First-principles data

At the r2SCAN+rVV10 level, the band of the O-H stretch of weakly hydrogen-bonded OH bonded to Si (the lower in wavenumber of 2 such; one mode per cell) at the reacting site before the step O-H* + Hf(OEt)4 → O-Hf(OEt)3* + EtOH on α-cristobalite SiO2(101) surface with 4.9 single silanol groups per nm² (cell covering 1.6 square nanometres) (remark: not checked against measurements) shows a per-cell infrared absorption intensity for light polarized normal to the surface of 18 km/mol.